First-principles data

Q: What does HISS give for the H-decorated N dangling bond at an Si–N–Si site close to the Si3N4-on-Si(001) interface (3.4 Å into the amorphous Si3N4 from interface 1) (remark: one site in one model; shallow levels aren't counted; a lower structure may be missing)?
A: The stable charge across the gap of Si is 0.00 e.

Q: What does hybrid DFT (HSE06) give for an interstitial H defect in the near-interface region of model 3 of the SiO2/Si(001) stack (0.5 Å into the amorphous SiO2 from interface 1, bonded to 1 Si at charge +1, bonded to 1 Si at charge -1) (remark: one site in one model; shallow levels aren't counted)?
A: The stable charge across the gap of Si is 1 e.